Simulation summary

When tetragonal Cd3ZnTe4 in I-42m is calculated with DFT-r2SCAN, the lattice dilation term of the bandgap temperature coefficient at 300 K is -0.08 meV/K, the zero-point lattice expansion (ZPLE) contribution to the band gap ZPR is -12 meV and the thermal expansion contribution to the band gap renormalization at 300 K (including zero-point expansion) is -28 meV.
We ran DFT-r2SCAN on NASICON Na4Zr2Si3O12 and found that its electron Fröhlich coupling constant is 2.87, its electron-polaron binding energy E_b is 191 meV, its polaron mass for electrons is 0.94 m0, its dimensionless Fröhlich hole–phonon coupling constant is 6.02 and its ⟨ħω_LO⟩ is 64 meV.
We ran r2SCAN + SOC on electrons in YBO2Se in Cmc21 and found that its (PF/τ)_max (300 K) is 11 ×10¹⁰ W/(m K² s), its (PF/τ)_max (600 K) is 31 ×10¹⁰ W/(m K² s) and its (PF/τ)_max (900 K) is 51 ×10¹⁰ W/(m K² s).
We ran DFT-r2SCAN on orthorhombic BaSnSi2O6 in Cmcm (at T = 300 K) and found that its 50% thermal conductivity accumulation frequency is 53 1/cm and its 90% thermal conductivity accumulation frequency is 399 1/cm.
When orthorhombic Zr3NiO in Cmcm (at T = 600 K) is calculated with DFT-r2SCAN, the size of cubic forces relative to harmonic forces in per cent for classical thermal motion is 22, the Γ_4ph as a percentage of Γ_total for heat-carrying phonons is 8 and the wave-like tunneling share of κ_L in percent is 7.
We ran r2SCAN+rVV10 on trigonal HfZr2Se6 in P-3m1 (at T = 300 K) and found that its 50% thermal conductivity accumulation frequency is 47 1/cm and its 90% thermal conductivity accumulation frequency is 115 1/cm.
We ran r2SCAN + SOC on electron carriers in tetragonal Ba3TiO5 in I4/mcm and found that its S at carrier concentration 1e+18 cm⁻³ and T = 600 K is -714 μV K⁻¹, its S at carrier concentration 1e+19 cm⁻³ and T = 600 K is -516 μV K⁻¹, its S at carrier concentration 1e+20 cm⁻³ and T = 600 K is -319 μV K⁻¹ and its S at carrier concentration 1e+21 cm⁻³ and T = 600 K is -130 μV K⁻¹.
When Sr2ZnUO6 in P21/c is calculated with DFT-r2SCAN, the highest lattice vibrational frequency is 734 1/cm, the average phonon wavenumber is 274 1/cm, the Debye temperature from the first moment of the phonon density of states is 525 K, the largest phonon band gap is 45 1/cm, the energy of zero-point lattice vibrations is 50.9 meV per atom and the specific heat c_v at 298 K is 0.366 kJ/(kg K).
When electron carriers in rhombohedral Ge4Te3Se in R3m is calculated with r2SCAN + SOC (remark: The undoped crystal's own electrons and holes change the coefficient by 10 μV/K or more up to 10¹⁸ per cm³ at 300 K, up to 10¹⁹ at 600 K and up to 10²⁰ at 900 K, and the second set's often at heavier doping and lower temperature too. Those values, of which some even have their sign reversed, hang on the gap, and on giving electrons and holes the same relaxation time. r2SCAN usually makes a gap too narrow. HSE06 gives these bands a gap of 0.42 eV), the S at carrier concentration 1e+18 cm⁻³ and T = 300 K is -406 μV K⁻¹, the S at carrier concentration 1e+19 cm⁻³ and T = 300 K is -223 μV K⁻¹, the S at carrier concentration 1e+20 cm⁻³ and T = 300 K is -61 μV K⁻¹ and the S at carrier concentration 1e+21 cm⁻³ and T = 300 K is -44 μV K⁻¹.
We ran DFT-r2SCAN on rhombohedral Sc3InS6 in R3 and found that its specific heat c_v at 298 K is 0.512 kJ/(kg K).
We ran HSE06 + SOC on holes in PbSb2O6-type SrSb2O6 in P-31m (remark: The holes are so heavy that they may hop rather than move in bands, which the calculation assumes) and found that its (PF/τ)_max (300 K) is 19 ×10¹⁰ W/(m K² s), its (PF/τ)_max (600 K) is 23 ×10¹⁰ W/(m K² s) and its (PF/τ)_max (900 K) is 24 ×10¹⁰ W/(m K² s).
When hexagonal AuInS2 in P6_3/mmc (at T = 300 K) is calculated with DFT-r2SCAN, the median mean free path of heat-carrying phonons is 67 nm, the median group velocity of heat-carrying phonons is 2.1 km/s and the τ_median of heat-conducting phonons is 33 ps.
When orthorhombic BaSiO3 is calculated with DFT-r2SCAN, the pressure coefficient of the highest-frequency mode is 2.4 cm-1/GPa, the Grüneisen parameter of the highest-frequency mode is 0.14, the minimum Grüneisen coefficient of vibrational modes with wavenumbers of at least 50 cm-1 is -0.8 and the bulk modulus B is 60 GPa.
When the O 1s XPS peak of rhombohedral CuV3(PO4)6 in R3 (reference: IrO2, in space group 136) is calculated with DFT-r2SCAN, the VBM-referenced binding energy (BE) is 528.56 eV, the core-level ΔE_b is -1.44 eV, the initial-state core-level shift is -2.97 eV and the final-state contribution to the CLS is 1.53 eV.
When orthorhombic CdSO4 in Cmcm is calculated with DFT-r2SCAN, the hole polaron binding energy (Fröhlich model) is 255 meV and the Fröhlich polaron binding energy E_p (electron) is 132 meV.
We ran DFT-r2SCAN on orthorhombic DyAlO3 in Pnma and found that its phonon contribution to the Helmholtz free energy (T = 50 K) is 74 meV per atom, its phonon contribution to the Helmholtz free energy (T = 100 K) is 73 meV per atom, its phonon contribution to the Helmholtz free energy (T = 200 K) is 66 meV per atom, its phonon contribution to the Helmholtz free energy (T = 298 K) is 53 meV per atom, its phonon contribution to the Helmholtz free energy (T = 600 K) is -23 meV per atom and its phonon contribution to the Helmholtz free energy (T = 1000 K) is -179 meV per atom.
When AlSe in P-6m2 (at 600 K) is calculated with r2SCAN+rVV10, the median mean free path of heat-carrying phonons is 47 nm, the median group velocity of heat-carrying phonons is 2.4 km/s and the τ_median of heat-conducting phonons is 17 ps.
We ran DFT-r2SCAN on tetragonal Y4Ag3Al in P4/mmm and found that its superconducting gap Δ is 0.069 meV, its London penetration length is 64 nm, its coherence length is 900 nm, its electronic specific heat coefficient γ including electron-phonon enhancement is 18 mJ/(K² mol of formula units), its D(E_F) including both spins is 0.66 per eV per atom and its plasma energy ħω_p is 3.7 eV.
We ran r2SCAN+U on cubic Ni2SiO4 in Fd-3m (at T = 300 K) and found that its size of cubic forces relative to harmonic forces in per cent for classical thermal motion is 14, its Γ_4ph as a percentage of Γ_total for heat-carrying phonons is 3 and its wave-like tunneling share of κ_L in percent is 2.
When MnP-type ZrTe is calculated with DFT-r2SCAN, the averaged Zr self-IFC is 136 N/m and the averaged Te self-IFC is 133 N/m.
We ran DFT-r2SCAN on orthorhombic Ca2MgSe3 in Immm and found that its specific heat c_v at 298 K is 0.417 kJ/(kg K).
We ran HSE06 + SOC on ZrCl in R-3m and found that its intrinsic conductivity per unit relaxation time (σ/τ) at T = 300 K is 14 ×10¹⁸ per Ω m s, its intrinsic conductivity per unit relaxation time (σ/τ) at T = 600 K is 19 ×10¹⁸ per Ω m s and its intrinsic conductivity per unit relaxation time (σ/τ) at T = 900 K is 23 ×10¹⁸ per Ω m s.
We ran HSE06 + SOC on electrons in Bi4V2O11 in P-1 and found that its (PF/τ)_max (300 K) is 11 ×10¹⁰ W/(m K² s), its (PF/τ)_max (600 K) is 21 ×10¹⁰ W/(m K² s) and its (PF/τ)_max (900 K) is 24 ×10¹⁰ W/(m K² s).
We ran r2SCAN + SOC on hole-type charge carriers in rhombohedral HgCdTeSe in R3m (remark: The undoped crystal's own electrons and holes change the coefficient by 10 μV/K or more up to 10¹⁹ per cm³ at 300 K, up to 10¹⁹ at 600 K and up to 10²⁰ at 900 K, and the second set's often at heavier doping and lower temperature too. Those values, of which some even have their sign reversed, hang on the overlap, and on giving electrons and holes the same relaxation time. r2SCAN can close a real gap. HSE06 gives these bands a gap of 0.10 eV) and found that its S at carrier concentration 1e+18 cm⁻³ and T = 300 K is 31 μV K⁻¹, its S at carrier concentration 1e+19 cm⁻³ and T = 300 K is 135 μV K⁻¹, its S at carrier concentration 1e+20 cm⁻³ and T = 300 K is 69 μV K⁻¹ and its S at carrier concentration 1e+21 cm⁻³ and T = 300 K is 23 μV K⁻¹.